First-principles data

GGA-PBEsol gives triclinic ordered CaSi0.5Ge1.5O5 [#2] a bulk modulus of 135 GPa.
OFR2 gives trigonal WIr2Si2 [#164] a density of states within about 0.2 eV of the Fermi level of 0.685 states/eV per atom.
r²SCAN predicts that cubic NiAlGe [#216] (pressurized to 16 GPa) (remark: without LO-TO splitting) has a highest zone-center phonon of 349 cm⁻¹.
r²SCAN predicts that monoclinic ordered Hf0.5Ti0.5MoN [#6] has a mean distance from the Mo site to its 3 nearest neighbours of 2.115 Å.